Simulation summary

1. hexagonal C (0001)/tetragonal Cu2ZnGeSe4 (101) junction: r2SCAN+rVV10 (remark: this method failed a lab check: work of separation) interface separation energy 0.230 J/m2
2. bcc Cr (100)/L10 MnPt (001) junction: r2SCAN+rVV10 interface separation energy 4.80 J/m2, minimum interfacial distance 2.70 Å, CPD -1.35 eV
3. monoclinic MgGeO3 (110)/trigonal SrMg2As2 (0001) junction: r2SCAN+rVV10 interface separation energy 0.766 J/m2, minimum interfacial distance 1.97 Å, interface dipole (ID) 0.00506 eV
4. tetragonal CoGa3 (111)/α-Ga (100) junction: r2SCAN+rVV10 interface separation energy 1.60 J/m2, minimum interfacial distance 2.47 Å, CPD 0.177 eV
5. bcc Li (100)/tetragonal ZnSiAs2 (100) junction: r2SCAN+rVV10 (remark: this method failed a lab check: work of separation) interface separation energy 1.78 J/m2
6. monoclinic As2Te3 (001)/tetragonal BaWO4 (112) junction: r2SCAN+rVV10 interface separation energy 0.299 J/m2, minimum interfacial distance 2.83 Å, interface dipole (ID) -0.194 eV
7. hexagonal Hf (10-11)/hexagonal WC (10-10) junction: r2SCAN+rVV10 interface separation energy 5.40 J/m2, minimum interfacial distance 2.07 Å, CPD -1.48 eV
8. rhombohedral RbTbSe2 (0001)/Ruddlesden-Popper Ba2ZrS4 (001) junction: r2SCAN+rVV10 interface separation energy 0.248 J/m2, minimum interfacial distance 3.35 Å, interface dipole (ID) -1.69 eV
9. C2/c Nb2O5(100) on R-3m Sr3P2O8(01-12), fit 2: r2SCAN+rVV10 interface separation energy 0.939 J/m2, minimum interfacial distance 1.99 Å, interface dipole (ID) 1.80 eV
10. tetragonal MgH2 (100)/cubic CrN (100) junction: r2SCAN+rVV10 interface separation energy 1.87 J/m2, minimum interfacial distance 1.74 Å, interface dipole (ID) -0.550 eV
11. Im-3m Cr(100) on P42/mnm CoGa3(001): r2SCAN+rVV10 interface separation energy 3.21 J/m2, minimum interfacial distance 2.45 Å, CPD -0.308 eV
12. orthorhombic LaGaO3 (100)/cubic ZnSe (110) junction: r2SCAN+rVV10 interface separation energy 1.28 J/m2, minimum interfacial distance 1.99 Å, interface dipole (ID) -1.55 eV
13. fcc Ag (111)/A-type Nd2O3 (0001) junction: r2SCAN+rVV10 (remark: this method failed a lab check: work of separation) interface separation energy 0.733 J/m2
14. tetragonal TaO2 (110)/rock-salt HoS (100) junction: r2SCAN+rVV10 interface separation energy 2.10 J/m2, minimum interfacial distance 2.17 Å, CPD 2.29 eV
15. P63/mmc InGaO3(0001) on I-42d CuBS2(101): r2SCAN+rVV10 interface separation energy 0.765 J/m2, minimum interfacial distance 1.89 Å, interface dipole (ID) 1.42 eV
16. zircon-type ZrSiO4 (100)/orthorhombic MgTe2O5 (110) junction: r2SCAN+rVV10 interface separation energy 1.01 J/m2, minimum interfacial distance 2.04 Å, interface dipole (ID) 0.609 eV